Crystal; Case; Theory; Stretched Ru-C bond length in the TS geometry (bond breaking) [Å]; ν‡ (magnitude of the imaginary frequency, fixed slab) [cm⁻¹]; Bader charge on the adsorbate in the transition state (net) [e]; Zero-point energy correction to the forward activation energy [eV]
reaction Ru(chd)(CO)3* → Ru(chd)(CO)2* + CO* on Ru(10-15) precovered with 5.9 CO per nm²; 1.69 nm² cell, chd: 1,3-cyclohexadiene; rev-vdW-DF2; 2.73; 84; -0.98; -0.03